First-principles data

Calculations on Cs2InGaF6 in R3 with r²SCAN+rVV10 yield a magnetic moment of 0.00 μB per atom.
With r2SCAN, we obtain for monoclinic NaSe₄Ti in P2₁/c, no. 14 a magnetic moment of 0.00 μB per atom.
Calculations on hexagonal AgAuO₄Sc₂ in P-6m2, no. 187 with HSE06 yield a magnetic moment of 0.00 μB per atom.
With r2SCAN, we obtain for Ni3InC in Pm-3m a magnetic moment of 0.00 μB per atom.
With r2SCAN, we obtain for tetragonal GeRu₂Ta in I4/mmm, no. 139 a magnetic moment of 0.00 μB per atom.
Calculations on trigonal B₈Hf₅In₂ in P-3m1, no. 164 with r2SCAN yield a magnetic moment of 0.00 μB per atom.
With r2SCAN, we obtain for monoclinic Ag₁₁F₇₂IV₁₂ in P2/m, no. 10 a magnetic moment of 0.00 μB per atom.
With r2SCAN, we obtain for tetragonal N₃₅Ti₂₈Zn in I4/m, no. 87 a magnetic moment of 0.00 μB per atom.